Computed values

Q: What does HISS give for a V_O–Cl complex near the a-HfO2/1L-WSe2 interface (a-HfO2 side of interface 1, d = 2.0 Å) (remark: one site in one model; shallow levels aren't counted)?
A: The energetically favored charge state across the whole bandgap of monolayer (ML) WSe2 is 1 e.

Task: estimate the r2SCAN+rVV10 result for fluorine at the site of an oxygen dangling bond backed by one Al near the a-Al2O3/ML WSe2 interface (a-Al2O3 side of interface 2, d = 1.2 Å) (remark: one site in one model; shallow levels aren't counted; includes a wider rearrangement of the stack).
Answer: energetically favored charge state across the whole bandgap of monolayer (ML) WSe2 0.00 e